{"formula": "Al4 C1 N3 Zr8", "sg": "P-3m1", "case": "point defect P_N (site 2 of 2), 1/9 substitution", "xc": "SG4", "density of states within about 0.4 eV of the Fermi level [states/eV per atom]": 0.381}